vanadium(110) on a rhombohedral perovskite-type lanthanum aluminate (11−20) substrate
functional: r2SCAN+rVV10 with HSE06 band edges
electron barrier: 1.21 eV